Simulation summary

* tetragonal Pb8Te (I4/mmm): r²SCAN lattice parameter a 10.49 Å, cell length c 5.113 Å, ρ 10.54 g cm⁻³, average nearest-neighbour interatomic distance 3.472 Å, shortest interatomic distance 3.467 Å
* purple plague (AuAl2) (Fm-3m), Cu substituting for Al, 1 in 32: r²SCAN (remark: doubtful) DOS near E_F (about ±0.4 eV) 0.331 states/eV per atom